Simulation summary

* ordered Mg0.5Hg0.5Te (I-42d, tetragonal), external pressure of 2 GPa: r2SCAN+SOC atomic volume 32.9 A^3/atom